Simulation summary

With PBEsol, we obtain for ZnCd₃ (#71) a mean Cd–neighbor distance (12 nearest neighbors) of 3.167 Å.

With PBEsol, we obtain for Sc₃Cd₂AgSn₃ (#38) a mean Cd–neighbor distance (12 nearest neighbors) of 3.150 Å.